DFT results

## amorphous InGaZnO₄, Zn atom (bonded to 4 O; 1.66 Å from the defect) at an O vacancy (charge 0; the missing O was bonded to 1 In and 3 Zn; nearest metals Zn at 1.7 Å, Zn at 1.9 Å, In at 2.0 Å, Zn at 2.5 Å and Ga at 3.5 Å)
r2SCAN results
remark: not checked against measurements; a learned potential made the glass; it may ionize in a larger cell; with the core hole its sign may differ
ΔEB(Zn 1s, initial state) with respect to the pristine-film Zn average: 0.58 eV
initial-state ΔBE(Zn 1s) vs. the same atom without the defect: 0.52 eV

## amorphous oxide with a metal composition of In:Ga:Zn = 1:1:4, Zn atom (bonded to 4 O; 3.74 Å from the defect) at an O vacancy holding one H (charge -1; as H on metal; the missing O was bonded to 1 Ga and 2 Zn; nearest metals Zn at 1.6 Å, Zn at 1.7 Å, Zn at 2.1 Å, Zn at 2.2 Å and Zn at 3.3 Å)
r2SCAN results
remark: not checked against measurements; a learned potential made the glass; it may ionize in a larger cell; metals trap two of the electrons, and in HSE06 such forms are almost never as stable as charge +1; includes a lasting rearrangement of the glass; without the cell's charged background, about 0.2 eV higher per unit of positive charge; with the core hole its sign may differ
ΔEB(Zn 1s, initial state) with respect to the pristine-film Zn average: -0.07 eV
initial-state ΔBE(Zn 1s) vs. the same atom without the defect: 0.00 eV

## amorphous oxide with a metal composition of In:Ga:Zn = 1:3:2, Zn atom (bonded to 4 O; 3.45 Å from the defect) at interstitial H (charge -1; as a hydroxyl; nearest metals Ga at 2.4 Å, In at 2.7 Å, In at 2.8 Å, Ga at 3.1 Å and Zn at 3.4 Å)
r2SCAN results
remark: not checked against measurements; a learned potential made the glass; metals trap two of the electrons, and in HSE06 such forms are almost never as stable as charge +1; without the cell's charged background, about 0.2 eV higher per unit of positive charge; with the core hole its sign may differ
ΔEB(Zn 1s, initial state) with respect to the pristine-film Zn average: -0.08 eV
initial-state ΔBE(Zn 1s) vs. the same atom without the defect: 0.23 eV

## amorphous In-Zn oxide (In:Zn = 1:5), Zn atom (bonded to 4 O; 3.00 Å from the defect) at interstitial H (charge -1; as H on metal; nearest metals Zn at 1.7 Å, Zn at 1.7 Å, In at 2.7 Å, In at 3.0 Å and Zn at 3.0 Å)
r2SCAN results
remark: not checked against measurements; a learned potential made the glass; usually not the lowest form at this charge; without the cell's charged background, about 0.2 eV higher per unit of positive charge; with the core hole its sign may differ
ΔEB(Zn 1s, initial state) with respect to the pristine-film Zn average: -0.47 eV
initial-state ΔBE(Zn 1s) vs. the same atom without the defect: -0.06 eV

## amorphous oxide with a metal composition of In:Ga:Zn = 1:1:2, Zn atom (bonded to 4 O; 2.85 Å from the defect) at interstitial H (charge +1; as a hydroxyl; nearest metals Zn at 2.5 Å, Zn at 2.6 Å, In at 2.8 Å, Zn at 2.8 Å and Zn at 2.9 Å)
r2SCAN results
remark: not checked against measurements; a learned potential made the glass; without the cell's charged background, about 0.2 eV higher per unit of positive charge; with the core hole its sign may differ
ΔEB(Zn 1s, initial state) with respect to the pristine-film Zn average: 0.04 eV
initial-state ΔBE(Zn 1s) vs. the same atom without the defect: 0.07 eV